Calculated properties

| Crystal | Space group | System | Theory | Remark | Result |
|---|---|---|---|---|---|
| rhodium | Fm-3m | randomly distributed substitutional Zr on Rh sites, 5.8 per 100 lattice sites | GGA-PBEsol | - | root-mean-square displacement of the atoms from their lattice sites 0.05 Å; largest principal strain against the perfect crystal at equal volume (in any cell, uncertain by up to 2 points) 0.1 % |
| wurtzite aluminum nitride | - | complex of lithium incorporated on the aluminum sublattice and boron incorporated on the aluminum sublattice, charge -1, spin 1/2, about C1 symmetry, nucleus: N with 1 B at 1.67 Å and 3 Al at 1.93 to 1.94 Å, 2.5 Å from the atom with the most spin | HSE | - | net p spin on the atom (in its PAW sphere) 0.064 electrons |
| the reaction CNH* → NH* + C* on Pt(111) | - | - | RPBE//rev-vdW-DF2 | the saddle has no imaginary mode on a rigid slab; a much lower path may exist | activation barrier from the adsorbed reactant 2.42 eV |
| Ge(100)-(2×1) saturated with coadsorbed OH and H (one of each per dimer, OH in a same-side arrangement along the row) | - | etch step (*Ge)2(*GeH)Ge(OH) + HF(g) + H2O(g) → (*Ge)2GeF(OH) + *GeH2 + H2O(g) (HF breaking the Ge-Ge dimer bond, with H2O as the proton's relay), at the Ge that starts bonded to O at 1.80, Ge at 2.44, Ge at 2.45 and Ge at 2.51 Å, whose 2.51 Å bond breaks, 1.28 nm² cell | rev-vdW-DF2//r²SCAN+rVV10 | r2SCAN+rVV10 missed its lab check on barriers; a higher saddle may lie on the way | activation barrier (from the adsorbed state) 1.95 eV; transition-state energy (relative to the separated reactants) 0.41 eV; reverse barrier (from the adsorbed products) 1.44 eV |